Calculated properties

Calculations on a surface N atom (bonded to 3 Si; 3.6 Å below the adsorbate-free surface's top heavy atom) beside intact adsorbed BuNH2 on a-Si₃N₄ surface at coverages of 4.3 nm⁻² for NH₂ and 4.3 nm⁻² for NH (θ = 0.86 nm⁻²) with PBEsol ΔSCF on r²SCAN+rVV10 geometries (remark: its lab check passed, but had no case like this; one small patch, and a learned potential made the glass; the surface is metastable, as it has a lower form; a bond of the surface opens) yield a N 1s BE (vs. E_vac of the adsorbate-free surface, one-point calibration to experiment) of 401.35 eV and a XPS chemical shift of N 1s from the substrate component of 0.18 eV.
With r²SCAN ΔSCF on r²SCAN+rVV10 geometries, we obtain for an N atom (in a molecule with no bond to the surface; bonded to 3 C; accepting an H bond from O) of intact adsorbed NMe3 on SiO₂(101) (α-cristobalite, single SiOH: 4.9 nm⁻²) (θ = 0.61 nm⁻²) (remark: its lab check passed, but had no case like this) a N 1s BE (vs. E_vac of the adsorbate-free surface, one-point calibration to experiment) of 405.62 eV.